Calculated properties

r2SCAN+rVV10 gives wurtzite AlN with 8.33% Lu on the cation sublattice ((0001) thin film under -2% biaxial strain, one quasirandom Al44Lu4N48 supercell, monodomain state) (remark: this method missed its lab check) a substrate-clamped piezoelectric constant d33,f in the out-of-plane direction of 3.36 pm/V.
DFT-LDA gives polar orthorhombic (Pca21) ZrO2 with Gd on 6.25% of the cation sites and compensating vacancies on 1.56% of the O sites ((001) film at 0% biaxial strain, one quasi-random Zr30Gd2O63 cell, single domain, axis 1 the long one and 3 along the polarization as counted from fluorite) (remark: not checked against measurements) a substrate-clamped piezoelectric constant d33,f in the out-of-plane direction of -3.51 pm/V.
DFT (PBEsol) gives polar orthorhombic (Pca21) HfO2 with Gd on 6.25% of the cation sites and compensating vacancies on 1.56% of the O sites ((111) film at +3% biaxial strain, one quasi-random Hf30Gd2O63 cell, single domain, axis 1 the long one and 3 along the polarization as counted from fluorite) (remark: not checked against measurements; functionals disagree widely) a substrate-clamped piezoelectric constant d33,f in the out-of-plane direction of 1.00 pm/V.
DFT-LDA gives wurtzite GaN alloyed with Ca and Ti at 8.33% and 8.33% of the cation sites, respectively ((0001) thin film under +2% biaxial strain, one quasirandom Ga40Ca4Ti4N48 supercell, monodomain state) (remark: the same calculation in r2SCAN+rVV10 missed its lab check) a substrate-clamped piezoelectric constant d33,f in the out-of-plane direction of 5.57 pm/V.
DFT-LDA predicts that La:HfO2 (polar Pca2_1, 12.5% cation substitution, dopants clustered on adjacent sites, compensating vacancies on 3.12% of O sites) (0 GPa, relaxed Hf28La4O62 supercell, single domain, 1-axis on the long axis, 3-axis on the polarization vector as defined from cubic fluorite) (remark: not checked against measurements; the polar phase is strongly distorted; functionals disagree widely) has an effective d33,f of a film clamped by its substrate, along c of -2.09 pm/V.
DFT (r2SCAN) predicts that polar orthorhombic (Pca21) Hf0.5Zr0.5O2 with Sn on 6.25% of the cation sites ((001) film at -2% biaxial strain, one quasi-random Hf15Zr15Sn2O64 cell, single domain, axis 1 the long one and 3 along the polarization as counted from fluorite) (remark: not checked against measurements) has a substrate-clamped piezoelectric constant d33,f in the out-of-plane direction of -2.14 pm/V.
DFT-LDA predicts that polar orthorhombic (Pca21) ZrO2 with Lu on 6.25% of the cation sites and compensating vacancies on 1.56% of the O sites ((001) film, +2% biaxial strain, Zr30Lu2O63 SQS cell, single domain, axis 1 = long axis, axis 3 ∥ P (fluorite reference)) (remark: not checked against measurements) has a substrate-clamped piezoelectric constant d33,f in the out-of-plane direction of -6.15 pm/V.
r2SCAN+rVV10 gives polar orthorhombic (Pca21) ZrO2 with La on 6.25% of the cation sites and compensating vacancies on 1.56% of the O sites ((111) film at -1% biaxial strain, one quasi-random Zr30La2O63 cell, single domain, axis 1 the long one and 3 along the polarization as counted from fluorite) (remark: not checked against measurements) a substrate-clamped piezoelectric constant d33,f in the out-of-plane direction of -4.96 pm/V.